DFT results

r²SCAN with spin-orbit coupling predicts that BiPbAu [F-43m] has a mean spin splitting at the Fermi level in r2SCAN of 110 meV.

r²SCAN with spin-orbit coupling predicts that AuLuGe [P63mc] has a mean spin splitting at the Fermi level in r2SCAN of 27 meV.

r²SCAN with spin-orbit coupling predicts that Pt2H [P-4m2] has a mean spin splitting at the Fermi level in r2SCAN of 86 meV.

r²SCAN with spin-orbit coupling gives TaTeS [R3m] a mean spin splitting at the Fermi level in r2SCAN of 234 meV.

r²SCAN with spin-orbit coupling gives AuSnSe [P213] a mean spin splitting at the Fermi level in r2SCAN of 21 meV.

r²SCAN with spin-orbit coupling predicts that PtLuSi [I41md] has a mean spin splitting at the Fermi level in r2SCAN of 171 meV.

r²SCAN with spin-orbit coupling predicts that Bi3Ni3Hf2 [Imm2] has a mean spin splitting at the Fermi level in r2SCAN of 125 meV.

r²SCAN with spin-orbit coupling gives OsLaGe3 [I4mm] a mean spin splitting at the Fermi level in r2SCAN of 153 meV.

r²SCAN with spin-orbit coupling predicts that OsTaGe [F-43m] has a mean spin splitting at the Fermi level in r2SCAN of 131 meV.

symmetry alone (an inversion centre) predicts that Li2IrSi3 [P63/mmc] has a mean spin splitting at the Fermi level in r2SCAN of 0.000 meV.